amorphous InGaZnO<sub>4</sub>, Zn atom (bonded to 4 O at 1.86 to 2.08 Å), quenched, defect-free, sample ID 4 by r2SCAN with semicore states (remark: such values missed their lab check; a learned potential made the glass) => quadrupole coupling C_Q of ⁶⁷Zn -21.2 MHz